At the scalar-relativistic r2SCAN level, an isolated system of one neutral bromine atom and one neutral tin atom (lowest electronic state found, unrestricted calculation) (remark: spin-contaminated, so the true ground state's may differ) shows a net number of unpaired spins (0.45 Å apart) of 1. At the scalar-relativistic r2SCAN level, an isolated system of one neutral antimony atom and one neutral hafnium atom (lowest electronic state found, unrestricted calculation) shows a net number of unpaired spins (0.4 Å apart) of 1, a net number of unpaired spins (0.45 Å apart) of 1, a net number of unpaired spins (0.5 Å apart) of 1, a net number of unpaired spins (0.6 Å apart) of 1, a net number of unpaired spins (0.7 Å apart) of 1 and a net number of unpaired spins (0.8 Å apart) of 1. According to scalar-relativistic r2SCAN, an isolated system of one neutral sodium atom and one neutral rhenium atom (lowest electronic state found, unrestricted calculation) (remark: spin-contaminated, so the true ground state's may differ) has a net number of unpaired spins (2.6 Å apart) of 4. At the scalar-relativistic CCSD(T) level, an isolated system of one neutral chromium atom and one neutral molybdenum atom (lowest electronic state found, unrestricted calculation) (remark: less sure, as one determinant describes the pair poorly; unlike r2SCAN's) shows a net number of unpaired spins (0.5 Å apart) of 2. According to scalar-relativistic PBE0, an isolated system of one neutral rhodium atom and one neutral palladium atom (lowest electronic state found, unrestricted calculation) (remark: unlike r2SCAN's) has a net number of unpaired spins (0.7 Å apart) of 3 and a net number of unpaired spins (0.8 Å apart) of 3. At the scalar-relativistic LDA level, an isolated system of one neutral indium atom and one neutral tungsten atom (lowest electronic state found, unrestricted calculation) (remark: unlike r2SCAN's) shows a net number of unpaired spins (1 Å apart) of 1. At the scalar-relativistic Hartree-Fock level, an isolated system of one neutral aluminum atom and one neutral rhodium atom (lowest electronic state found, unrestricted calculation) (remark: unlike r2SCAN's) shows a net number of unpaired spins (1.1 Å apart) of 2, a net number of unpaired spins (1.8 Å apart) of 2 and a net number of unpaired spins (2 Å apart) of 2. At the scalar-relativistic CCSD(T) level, an isolated system of one neutral ruthenium atom and one neutral iodine atom (lowest electronic state found, unrestricted calculation) (remark: unlike r2SCAN's) shows a net number of unpaired spins (0.45 Å apart) of 1 and a net number of unpaired spins (0.5 Å apart) of 3. According to scalar-relativistic r2SCAN, an isolated system of one neutral tantalum atom and one neutral gold atom (lowest electronic state found, unrestricted calculation) has a net number of unpaired spins (0.45 Å apart) of 2, a net number of unpaired spins (0.5 Å apart) of 2, a net number of unpaired spins (0.6 Å apart) of 2, a net number of unpaired spins (0.7 Å apart) of 2, a net number of unpaired spins (0.8 Å apart) of 4 and a net number of unpaired spins (0.9 Å apart) of 4. According to scalar-relativistic r2SCAN, an isolated system of one neutral magnesium atom and one neutral zirconium atom (lowest electronic state found, unrestricted calculation) has a net number of unpaired spins (0.5 Å apart) of 2, a net number of unpaired spins (0.6 Å apart) of 0.00, a net number of unpaired spins (0.7 Å apart) of 0.00, a net number of unpaired spins (0.8 Å apart) of 0.00, a net number of unpaired spins (0.9 Å apart) of 0.00 and a net number of unpaired spins (1 Å apart) of 4. At the scalar-relativistic Hartree-Fock level, an isolated system of one neutral helium atom and one neutral gallium atom (lowest electronic state found, unrestricted calculation) (remark: unlike r2SCAN's) shows a net number of unpaired spins (0.6 Å apart) of 3 and a net number of unpaired spins (0.7 Å apart) of 3. According to scalar-relativistic LDA, an isolated system of one neutral palladium atom and one neutral tungsten atom (lowest electronic state found, unrestricted calculation) (remark: unlike r2SCAN's) has a net number of unpaired spins (1.3 Å apart) of 2 and a net number of unpaired spins (1.6 Å apart) of 2. At the scalar-relativistic r2SCAN level, an isolated system of one neutral potassium atom and one neutral nickel atom (lowest electronic state found, unrestricted calculation) shows a net number of unpaired spins (0.5 Å apart) of 1, a net number of unpaired spins (0.6 Å apart) of 1, a net number of unpaired spins (0.7 Å apart) of 1, a net number of unpaired spins (0.8 Å apart) of 1, a net number of unpaired spins (0.9 Å apart) of 1 and a net number of unpaired spins (1 Å apart) of 1. According to scalar-relativistic r2SCAN, an isolated pair of neutral Li and Hf atoms (lowest electronic state found, spin-unrestricted) has a net number of unpaired spins (0.4 Å apart) of 3, a net number of unpaired spins (0.45 Å apart) of 3, a net number of unpaired spins (0.5 Å apart) of 1, a net number of unpaired spins (0.6 Å apart) of 1, a net number of unpaired spins (0.7 Å apart) of 1 and a net number of unpaired spins (0.8 Å apart) of 1. According to scalar-relativistic r2SCAN, an isolated system of one neutral hydrogen atom and one neutral germanium atom (lowest electronic state found, unrestricted calculation) has a net number of unpaired spins (0.25 Å apart) of 3, a net number of unpaired spins (0.3 Å apart) of 3, a net number of unpaired spins (0.35 Å apart) of 3, a net number of unpaired spins (0.4 Å apart) of 3, a net number of unpaired spins (0.45 Å apart) of 3 and a net number of unpaired spins (0.5 Å apart) of 3. According to scalar-relativistic r2SCAN, an isolated pair of neutral O atoms (lowest electronic state found, spin-unrestricted) has a net number of unpaired spins (0.9 Å apart) of 2, a net number of unpaired spins (1 Å apart) of 2 and a net number of unpaired spins (1.1 Å apart) of 2. According to scalar-relativistic r2SCAN, an isolated pair of neutral Se and Sr atoms (lowest electronic state found, spin-unrestricted) has a net number of unpaired spins (2.4 Å apart) of 0.00. At the scalar-relativistic Hartree-Fock level, an isolated system of one neutral calcium atom and one neutral antimony atom (lowest electronic state found, unrestricted calculation) (remark: unlike r2SCAN's) shows a net number of unpaired spins (0.25 Å apart) of 3, a net number of unpaired spins (0.3 Å apart) of 3 and a net number of unpaired spins (0.45 Å apart) of 3. At the scalar-relativistic r2SCAN level, an isolated system of one neutral manganese atom and one neutral lanthanum atom (lowest electronic state found, unrestricted calculation) shows a net number of unpaired spins (1.5 Å apart) of 0.00, a net number of unpaired spins (1.6 Å apart) of 2 and a net number of unpaired spins (1.8 Å apart) of 2. At the scalar-relativistic Hartree-Fock level, an isolated pair of neutral Se and Te atoms (lowest electronic state found, spin-unrestricted) (remark: unlike r2SCAN's) shows a net number of unpaired spins (0.35 Å apart) of 2, a net number of unpaired spins (0.4 Å apart) of 2 and a net number of unpaired spins (0.6 Å apart) of 2. At the scalar-relativistic r2SCAN level, an isolated pair of neutral S and Ba atoms (lowest electronic state found, spin-unrestricted) shows a net number of unpaired spins (1.3 Å apart) of 2, a net number of unpaired spins (1.4 Å apart) of 0.00, a net number of unpaired spins (1.5 Å apart) of 0.00, a net number of unpaired spins (1.6 Å apart) of 0.00, a net number of unpaired spins (1.8 Å apart) of 0.00 and a net number of unpaired spins (2 Å apart) of 0.00. According to scalar-relativistic r2SCAN, an isolated pair of neutral Mg and Pt atoms (lowest electronic state found, spin-unrestricted) has a net number of unpaired spins (0.25 Å apart) of 0.00, a net number of unpaired spins (0.3 Å apart) of 2, a net number of unpaired spins (0.35 Å apart) of 2, a net number of unpaired spins (0.4 Å apart) of 2, a net number of unpaired spins (0.45 Å apart) of 0.00 and a net number of unpaired spins (0.5 Å apart) of 2. At the scalar-relativistic r2SCAN level, an isolated pair of neutral K and Bi atoms (lowest electronic state found, spin-unrestricted) shows a net number of unpaired spins (0.3 Å apart) of 2, a net number of unpaired spins (0.35 Å apart) of 2, a net number of unpaired spins (0.4 Å apart) of 2, a net number of unpaired spins (0.45 Å apart) of 2, a net number of unpaired spins (0.5 Å apart) of 2 and a net number of unpaired spins (0.6 Å apart) of 2. According to scalar-relativistic Hartree-Fock, an isolated system of one neutral sodium atom and one neutral zirconium atom (lowest electronic state found, unrestricted calculation) (remark: unlike r2SCAN's) has a net number of unpaired spins (1.1 Å apart) of 3.